formula & system & theory & remark & net Ir GPC at 400 °C [atoms/nm²] \\
\hline
thermal ALD-Ir on Ir(211) (precursor: Ir(MeCp)(chd), reactant: H2) & doses: 10 Pa for 2 s then 100 Pa for 10 s, with 5 s purges, chd: 1,3-cyclohexadiene & a mean-field microkinetic model on r²SCAN+rVV10//rev-vdW-DF2 (worse than guessing on published processes) & this model missed its lab check; every site acts as a step edge in the model; the precursor already loosens a ligand as it lands; the model has no sink for the precursor's carbon, so any that stays limits growth; self-limited growth; growth that counts as self-limited may still rise with the dose & 7.6 \\